Calculated properties

According to r2SCAN molecular dynamics, the recoil ejection of HfBr from the surface of clean amorphous HfO2 after replacing O with 2 Br at 0.8 nm⁻² (outward normal recoil on the HfBr moiety as a whole, bridging ligands shared with neighbours included, surface coordination 5 Hf-O/1 Br-Hf, Hf 1.65 Å down from the highest atom, 1.19 nm² surface cell, 0 K) (remark: not checked against measurements; a learned potential made the glass) has an estimated asymptotic outward kinetic energy of HfBrO2 for an initial recoil energy of 21.35 eV of 1.1 eV and an estimated asymptotic outward kinetic energy of HfBrO2 for an initial recoil energy of 28.97 eV of 9.83 eV.

At the rev-vdW-DF2 level, the band of the Si-O stretch of OH bonded to Si (mixed with the bend of OH bonded to Si; motion of the slab's own bonds; 5 modes per cell) at the reacting site before the step O-SiMe3* + MoO2Cl2 → O-MoO2Cl* + SiMe3Cl (earlier: SiMe3(NMe2) binds at O-H and loses NMe2 as HNMe2) on (101) surface of α-cristobalite SiO2 with 4.9 Q³ silanols/nm² (simulation cell of 1.6 nm²) (remark: not checked against measurements) shows an IR band intensity per simulation cell (electric field along the surface normal) of 360 km/mol.